B2 nickel monoaluminide [Pm-3m] by rev-vdW-DF2 => DOS near EF (about ±0.4 eV) 0.433 states/eV per atom
AsNbO4 [Pc], neutral As-on-Nb antisite, 24-atom cell, chemical potentials of the pure elements by DFT (LDA) (remark: doubtful: it includes the strain energy of another functional's geometry) => formation energy E_f 6.39 eV
PtMn2Ti [P4/mmm], neutral Pt monovacancy, 32 atoms/cell by r²SCAN+rVV10 => DOS near EF (about ±0.4 eV) 0.863 states/eV per atom, spin polarization around the Fermi energy 7.34 %, total magnetization of the cell 1.549 μB, largest single-site spin moment (m_max) 3.886 μB
Cu2PbCaAs2F2 [Imma] by r²SCAN+SOC => calculated energy gap 0.00 eV
MoP, (110) film, about 8 Å thick by PBEsol+DMFT => largest persistent d-electron local moment in the paramagnet 0.526 μB, max. d-shell μ_inst 1.881 μB, quasiparticle mass enhancement 1.307
PtPd5GeSi2 [Amm2] by vdW-DF-cx (remark: doubtful: it includes the strain energy of another functional's geometry) => formation energy from the elements -0.63 eV atom⁻¹
In2GeGa2Te5 [Cm], Pb substitutional on Ga (site 2 of 2), 1-in-6 replacement by DFT (LDA) (remark: doubtful: it includes the strain energy of another functional's geometry) => substitutional energy 0.01 eV
PtAgO2 [C2/m], (110) surface, 8.8 Å film by HISS => valence band maximum below the vacuum level 6.75 eV